## Mg2ZnO3 in P3m1, -1.6% biaxial strain in the (0001) plane
HSE06@PBE results
theoretical lowest direct band-gap energy E_dir: 3.841 eV

## SiGe in Pmma, -0.8% uniaxial strain along [001]
PBEsol results
strain energy: 0.466 meV/atom
uniaxial stress (+ tensile, − compressive): -0.833 GPa